{"compound": "HCOOH* + O* → HCOO* + OH* step on the (0001) surface of Ru", "method": "rev-vdW-DF2", "breaking O-H bond distance at the TS [Å]": 1.23, "H–O distance in the transition state, forming bond [Å]": 1.20, "ν‡ (magnitude of the imaginary frequency, fixed slab) [cm-1]": 793, "net Bader charge of the adsorbate at the transition state [e]": -1.02, "change in forward activation energy on including zero-point energy [eV]": -0.13}